Calculated properties

formula & system & functional & remark & intrinsic coercive field from the path's steepest slope (forward) [MV/cm] & intrinsic coercive field from the path's steepest slope (backward) [MV/cm] \\
\hline
wurtzite AlN with Si on 6.25% of the cation sites and compensating vacancies on 2.08% of the cation sites & (0001) film at 0% biaxial strain, one quasi-random Al44Si3N48 cell, uniform polarization reversal through the layered hexagonal structure & r²SCAN+rVV10 & this method missed its lab check; real films switch at far lower fields & 37.4 & 37.4 \\
Ca/W co-substituted Pca2₁ ZrO2 (Ca on 3.12% of cation sites, W on 3.12% of cation sites) & stress-free, one quasi-random Zr30CaWO64 cell, uniform polarization reversal through the tetragonal structure & r²SCAN+rVV10 & this method missed its lab check; real films switch at far lower fields & 9.7 & 7.7 \\
wurtzite AlN co-doped with Sr (8.33% of cation sites) and Ge (8.33% of cation sites) & stress-free, one quasi-random Al40Sr4Ge4N48 cell, uniform polarization reversal through the layered hexagonal structure & DFT (LDA) & the same calculation in r2SCAN+rVV10 missed its lab check; real films switch at far lower fields & 33.5 & 33.1 \\
zinc-doped Hf0.5Zr0.5O2 in the polar Pca2_1 phase, Zn on 3.12% of cation sites with compensating V_O on 1.56% of O sites & (111) film at -2% biaxial strain, one quasi-random Zr16Hf15ZnO63 cell, uniform polarization reversal through the tetragonal structure & DFT (LDA) & the same calculation in r2SCAN+rVV10 missed its lab check; the tetragonal structure is distorted; real films switch at far lower fields & 12.3 & 8.1 \\
Al/Ta co-substituted Pca2₁ ZrO2 (Al on 6.25% of cation sites, Ta on 6.25% of cation sites) & (001) film at -2% biaxial strain, one quasi-random Zr28Al2Ta2O64 cell, uniform polarization reversal with oxygen crossing the cation planes, through Pbcm & DFT-r2SCAN & the same calculation in r2SCAN+rVV10 missed its lab check; real films switch at far lower fields & 12.9 & 13.8 \\
polar orthorhombic (Pca21) ZrO2 with Ti on 12.5% of the cation sites & (001) film at 0% biaxial strain, one quasi-random Zr28Ti4O64 cell, uniform polarization reversal with the polar and spacer layers swapping roles & DFT-PBEsol & the same calculation in r2SCAN+rVV10 missed its lab check; real films switch at far lower fields & 7.9 & 6.9 \\
polar orthorhombic (Pca21) HfO2 with Ce on 12.5% of the cation sites & (111) film at -2% biaxial strain, one quasi-random Hf28Ce4O64 cell, uniform polarization reversal with the polar and spacer layers swapping roles & DFT-r2SCAN & the same calculation in r2SCAN+rVV10 missed its lab check; real films switch at far lower fields & 8.9 & 7.3 \\
polar orthorhombic (Pca21) Hf0.5Zr0.5O2 with Zn on 6.25% of the cation sites and W on 6.25% of the cation sites & stress-free, one quasi-random Hf14Zr14Zn2W2O64 cell, uniform polarization reversal through the tetragonal structure & DFT (LDA) & the same calculation in r2SCAN+rVV10 missed its lab check; real films switch at far lower fields & 9.2 & 12.3 \\
Zn/Mo co-substituted Pca2₁ ZrO2 (Zn on 3.12% of cation sites, Mo on 3.12% of cation sites) & stress-free, one quasi-random Zr30ZnMoO64 cell, uniform polarization reversal through the tetragonal structure & DFT-r2SCAN & the same calculation in r2SCAN+rVV10 missed its lab check; real films switch at far lower fields & 5.8 & 6.2 \\
polar orthorhombic (Pca21) Hf0.5Zr0.5O2 with Y on 3.12% of the cation sites and F on 1.56% of the anion sites & stress-free, one quasi-random Zr16Hf15YO63F cell, uniform polarization reversal through the tetragonal structure & DFT-PBEsol & the same calculation in r2SCAN+rVV10 missed its lab check; real films switch at far lower fields & 12.9 & 13.3 \\
wurtzite ZnS containing 8.33 at.% cadmium relative to total cations & stress-free, one quasi-random Zn44Cd4S48 cell, uniform polarization reversal through the layered hexagonal structure & DFT-r2SCAN & the same calculation in r2SCAN+rVV10 missed its lab check; real films switch at far lower fields & 30.2 & 30.3 \\
La/W co-substituted Pca2₁ ZrO2 (La on 6.25% of cation sites, W on 3.12% of cation sites) & stress-free, one quasi-random Zr29La2WO64 cell, uniform polarization reversal with oxygen crossing the cation planes, through Pbcm & r²SCAN+rVV10 & this method missed its lab check; real films switch at far lower fields & 13.6 & 13.4 \\
scandium-doped ZrO2 in the polar Pca2_1 phase, Sc on 12.5% of cation sites with compensating V_O on 3.12% of O sites & (001) film at 0% biaxial strain, one quasi-random Zr28Sc4O62 cell, uniform polarization reversal through the tetragonal structure & DFT-PBEsol & the same calculation in r2SCAN+rVV10 missed its lab check; real films switch at far lower fields & 4.6 & 3.9 \\
strontium-doped ZrO2 in the polar Pca2_1 phase, Sr on 6.25% of cation sites with compensating V_O on 3.12% of O sites & (111) film at 0% biaxial strain, one quasi-random Zr30Sr2O62 cell, uniform polarization reversal with oxygen crossing the cation planes, through Pbcm & DFT (LDA) & the same calculation in r2SCAN+rVV10 missed its lab check; real films switch at far lower fields & 17.1 & 15.8 \\
zinc-doped ZrO2 in the polar Pca2_1 phase, Zn on 3.12% of cation sites with compensating V_O on 1.56% of O sites & (111) film at 0% biaxial strain, one quasi-random Zr31ZnO63 cell, uniform polarization reversal with the polar and spacer layers swapping roles & DFT-r2SCAN & the same calculation in r2SCAN+rVV10 missed its lab check; real films switch at far lower fields & 8.4 & 6.0 \\
polar orthorhombic (Pca21) ZrO2 with Ce on 12.5% of the cation sites & (001) film at +2% biaxial strain, one quasi-random Zr28Ce4O64 cell, uniform polarization reversal with oxygen crossing the cation planes, through Pbcm & DFT-PBEsol & the same calculation in r2SCAN+rVV10 missed its lab check; real films switch at far lower fields & 13.1 & 12.9 \\
Al/Nb co-substituted Pca2₁ HfO2 (Al on 6.25% of cation sites, Nb on 6.25% of cation sites) & (001) film at -2% biaxial strain, one quasi-random Hf28Al2Nb2O64 cell, uniform polarization reversal with oxygen crossing the cation planes, through Pbcm & DFT (LDA) & the same calculation in r2SCAN+rVV10 missed its lab check; real films switch at far lower fields & 17.3 & 14.4 \\
wurtzite AlN with Hf on 6.25% of the cation sites and compensating vacancies on 2.08% of the cation sites & (0001) film at +2% biaxial strain, one quasi-random Al44Hf3N48 cell, uniform polarization reversal through the layered hexagonal structure & DFT-PBEsol & the same calculation in r2SCAN+rVV10 missed its lab check; real films switch at far lower fields & 18.5 & 18.6 \\
O-doped wurtzite AlN with O on 6.25% of anion sites and charge-compensating vacancies on 2.08% of cation sites & (0001) film at 0% biaxial strain, Al47N45O3 cell, uniform polarization reversal through the layered hexagonal structure & DFT-PBEsol & the same calculation in r2SCAN+rVV10 missed its lab check; real films switch at far lower fields & 35.3 & 35.3 \\
wurtzite GaN co-doped with Be (4.17% of cation sites) and Zr (4.17% of cation sites) & stress-free, one quasi-random Ga44Be2Zr2N48 cell, uniform polarization reversal through the layered hexagonal structure & DFT (LDA) & the same calculation in r2SCAN+rVV10 missed its lab check; real films switch at far lower fields & 34.9 & 34.4 \\
polar orthorhombic (Pca21) Hf0.5Zr0.5O2 with Al on 6.25% of the cation sites and Cl on 3.12% of the anion sites & stress-free, one quasi-random Hf15Zr15Al2O62Cl2 cell, uniform polarization reversal with oxygen crossing the cation planes, through Pbcm & DFT-PBEsol & the same calculation in r2SCAN+rVV10 missed its lab check; real films switch at far lower fields & 16.2 & 16.1 \\
polar orthorhombic (Pca21) Hf0.5Zr0.5O2 with La on 3.12% of the cation sites and F on 1.56% of the anion sites & stress-free, one quasi-random Zr16Hf15LaO63F cell, uniform polarization reversal with oxygen crossing the cation planes, through Pbcm & DFT (LDA) & the same calculation in r2SCAN+rVV10 missed its lab check; real films switch at far lower fields & 16.5 & 16.6 \\
polar orthorhombic (Pca21) Hf0.5Zr0.5O2 with La on 3.12% of the cation sites, Gd on 3.12% of the cation sites and compensating vacancies on 1.56% of the O sites & stress-free, one quasi-random Hf15Zr15LaGdO63 cell, uniform polarization reversal with the polar and spacer layers swapping roles & DFT-PBEsol & the same calculation in r2SCAN+rVV10 missed its lab check; real films switch at far lower fields & 9.9 & 9.6 \\
wurtzite AlN with Sr on 4.17% of the cation sites and Zr on 4.17% of the cation sites & stress-free, one quasi-random Al44Sr2Zr2N48 cell, uniform polarization reversal through the layered hexagonal structure & DFT-PBEsol & the same calculation in r2SCAN+rVV10 missed its lab check; real films switch at far lower fields & 25.2 & 24.9 \\
lanthanum-doped HfO2 in the polar Pca2_1 phase, La on 6.25% of cation sites with compensating V_O on 1.56% of O sites & (001) film at -1% biaxial strain, one quasi-random Hf30La2O63 cell, uniform polarization reversal with the polar and spacer layers swapping roles & DFT (LDA) & the same calculation in r2SCAN+rVV10 missed its lab check; real films switch at far lower fields & 14.1 & 7.4 \\
polar orthorhombic (Pca21) Hf0.5Zr0.5O2 with Y on 3.12% of the cation sites and H on 1.56% of the anion sites & stress-free, one quasi-random Zr16Hf15YO63H cell, uniform polarization reversal with the polar and spacer layers swapping roles & DFT-PBEsol & the same calculation in r2SCAN+rVV10 missed its lab check; another path to the same state is lower; real films switch at far lower fields & 16.8 & 15.3 \\
Zn/W co-substituted Pca2₁ ZrO2 (Zn on 3.12% of cation sites, W on 3.12% of cation sites) & stress-free, one quasi-random Zr30ZnWO64 cell, uniform polarization reversal with the polar and spacer layers swapping roles & DFT-r2SCAN & the same calculation in r2SCAN+rVV10 missed its lab check; another path to the same state is lower; real films switch at far lower fields & 9.1 & 8.7 \\
La/Mo co-substituted Pca2₁ ZrO2 (La on 6.25% of cation sites, Mo on 3.12% of cation sites) & stress-free, one quasi-random Zr29La2MoO64 cell, uniform polarization reversal with oxygen crossing the cation planes, through Pbcm & DFT-PBEsol & the same calculation in r2SCAN+rVV10 missed its lab check; real films switch at far lower fields & 14.3 & 14.4 \\
polar orthorhombic (Pca21) Hf0.5Zr0.5O2 with Al on 6.25% of the cation sites and H on 3.12% of the anion sites & stress-free, one quasi-random Hf15Zr15Al2O62H2 cell, uniform polarization reversal with oxygen crossing the cation planes, through Pbcm & DFT-PBEsol & the same calculation in r2SCAN+rVV10 missed its lab check; real films switch at far lower fields & 16.2 & 15.3 \\
Ge/Sn co-substituted Pca2₁ ZrO2 (Ge on 3.12% of cation sites, Sn on 3.12% of cation sites) & stress-free, one quasi-random Zr30GeSnO64 cell, uniform polarization reversal through the tetragonal structure & DFT (LDA) & the same calculation in r2SCAN+rVV10 missed its lab check; real films switch at far lower fields & 10.2 & 9.3 \\
wurtzite ZnO with Ge on 2.08% of the cation sites and compensating vacancies on 2.08% of the cation sites & stress-free, one quasi-random Zn46GeO48 cell, uniform polarization reversal through the layered hexagonal structure & DFT-r2SCAN & the same calculation in r2SCAN+rVV10 missed its lab check; real films switch at far lower fields & 17.7 & 17.7 \\
wurtzite AlN with Be on 12.5% of the cation sites and Ge on 12.5% of the cation sites & stress-free, one quasi-random Al36Be6Ge6N48 cell, uniform polarization reversal through the layered hexagonal structure & DFT-r2SCAN & the same calculation in r2SCAN+rVV10 missed its lab check; real films switch at far lower fields & 33.9 & 33.3 \\